DFT (r2SCAN) gives Ti7C2N5 in C2/m (pressure: 12 GPa) a volume per atom of 9.3 Å3/atom. DFT-LDA gives Be2HgZnSeTe3 in Pmm2 a calculated band-gap energy of 1.00 eV. PET-OMat-S (machine-learned potential) gives Rh3NiCu2 in P4mm a lowest optical phonon frequency at Γ (imaginary shown as negative) of 89.14 cm⁻¹. SevenNet-0 (machine-learned potential) gives TiCo2PtSi4 in Pm a lowest optical phonon frequency at Γ (imaginary shown as negative) of 90.35 cm⁻¹. DFT-LDA gives SbPS2Se2 in P1 a harmonic average of the effective mass of holes over crystal directions of 1.079 m_e. PET-OMAD-S (machine-learned potential) gives MgCdHg2Se4 in P3m1 (-2% biaxial strain in the (0001) plane) an energy relative to the unstrained structure of 5.412 meV/atom and a mean in-plane stress σ_∥ (positive = tensile) of -1.599 GPa. DFT (PBEsol) gives Ru8Ni in I4/mmm a calculated band-gap energy of 0.00 eV. GFN1-xTB (tight binding) gives Ti3CoS6 in R-3 (remark: doubtful: it relaxed to a cell whose proportions differ from the given one's by over 8%) a volume per atom of 16.1 Å3/atom. hybrid DFT (HSE06) gives Ga4P2AsSb in P3m1 (under biaxial strain of -1.5% in the (0001) plane) a calculated minimum vertical band gap of 0.440 eV. DFT (r2SCAN) predicts that NiAg7 in Fm-3m has a ΔH_f of 0.12 eV/atom. WC gives Mg8SeTe7 in Fmm2 (under biaxial strain of -0.75% in the (100) plane) a harmonic average of the effective mass of holes over crystal directions of 0.441 m_e. PET-MAD-S 1.6 (machine-learned potential) predicts that TaMoN2 in Pmm2 has a bulk modulus B_0 of 245 GPa.